Within DFT (LDA), a (101) slab of Al₅CuRu₄ in P4/mmm, #123 (film thickness 11.8 Å) (remark: doubtful: it includes the strain energy of another functional's geometry) is found to have a surface energy σ of 3.07 J/m^2.
A neutral Se vacancy defect (next to 3 Mo) in a sheet of Mo₂NbSe₆ (27-atom supercell) was studied in DFT-HSE06 (remark: doubtful), where its M_tot per cell equals 0.000 Bohr magnetons and its largest local magnetic moment (spin contribution) equals 0.000 Bohr magnetons.
Within HISS, a (001) slab of AlIn₂ in C2/c, #15 (film thickness 13.3 Å) is found to have a computed band gap of 0.00 eV.
Within DFT-r2SCAN, Ag3Al5 in P1 is found to have a lattice parameter along the a axis of 2.923 Å, a b-axis lattice constant of 5.017 Å and a c of 9.071 Å.